W(110), with half a layer of O in threefold hollows (2×1), surface W atom (bonded to O and 10 W, and to O of the adsorbate; 1.2 Å below the adsorbate-free surface's top heavy atom; one of 2 alike) beside reacted HCOOH (split into CH2O (on W) and O (on W)), coverage 0.88 per nm² | r2SCAN+rVV10 (remark: other products may be lower) | bonded W–O distance 2.05 angstrom | lower end of the W–W bond-length range 2.66 angstrom | maximum bond distance r_max(W–W) 3.17 angstrom | surface–adsorbate W–O bond length 2.00 angstrom